r2SCAN+rVV10 predicts that the reaction O-H* + SiH2(NHtBu)2 → O-SiH2(NHtBu)* + tBuNH2 (first ligand exchange) on amorphous SiO2 with 4.1 OH per nm² (1.45 nm² cell) (remark: not checked against measurements; one patch of a glass that a learned potential made) has an E_ads before reaction (negative = bound) of -1.23 eV, an energy of the separated products relative to the separated reactants of -0.90 eV, a reaction energy ΔE, separated reactants → separated products, at the most favorable site found of -1.37 eV, a reaction energy to the adsorbed product state, referenced to the separated reactants, before desorption of -1.44 eV and a desorption energy of the gas-phase product of 0.54 eV.
HSE06-D3(BJ)//r2SCAN+rVV10 with a ωB97M-V cluster correction predicts that the etch step (*Si)2(*SiCl)SnCl + Cl2(g) → (*Si)(*SiCl)SnCl2 + *SiCl (Cl2 breaking the Sn-Si back bond; Sn in place of the reacting Si atom) on Si(100)-(2×1), with one Cl on each dimer atom (1.18 nm² cell) (remark: not checked against measurements) has an adsorption energy E_ads before reaction (negative = exothermic) of -0.17 eV and a relative energy of the product (separated reactants = 0) of -1.54 eV.